Calculated properties

Formula & Symmetry & System & Theory & Remark & Magnetization M [μB per atom] \\
\hline
RuFe2Al3 & P4/mmm & (110) surface, 4.1 Å film & r2SCAN meta-GGA & - & 0.9 \\
scheelite DyVO₄ & - & (001) facet, slab thickness = 5.6 Å & DFT (PBEsol) & - & 0.8 \\
MnW₃Fe₂B₄ & Amm2 & - & TM & - & 0.6 \\
FeCu₃PtPd₄ & Fmm2 & - & DFT (PBEsol) & - & 0.5 \\
IrF₄ & Fdd2 & (100) facet, slab thickness = 9.4 Å & r2SCAN meta-GGA & - & 0.4 \\
Co5Pd & P-3m1 & - & DFT (PBEsol) & - & 1.4 \\
Rb₃Mn₂Br₇ & I4/mmm & - & r2SCAN+rVV10 & not the ground state & 0.8 \\
Mn₄GaAl₅ & C2/m & (100) facet, slab thickness = 5.9 Å & DFT (PBEsol) & - & 0.9 \\
Co₂Ge₃O₈ & C2/m & (100) facet, slab thickness = 14.3 Å & HSE12s & - & 0.5 \\
VCo₃Ni₄ & I4/mmm & (100) facet, slab thickness = 5.2 Å & r2SCAN meta-GGA & doubtful: the cells may be in different spin or electronic states, so their differences needn't come from the stated change & 1.1 \\
MnAu₈Cu₂ & C2/m & - & vdW-DF2 & - & 0.4 \\
Pt₄Ag & - & slab cut parallel to the (101) plane, parent-cubic {531} orientation, thickness of about 10 Å, with replacement of the outermost platinum by rhodium & HISS & doubtful & 0.5 \\
WCo₄Rh₄ & Cm & - & r2SCAN meta-GGA & - & 1.0 \\
CuGeO₃ & P2₁/c & - & r2SCAN+D3(BJ) & - & 0.2 \\
Ni₈Sb & I4/mmm & (101) facet, slab thickness = 12.9 Å & GAM & - & 0.4 \\
BaCaMnCoO5 & I4/mmm & - & r2SCAN meta-GGA & - & 0.8 \\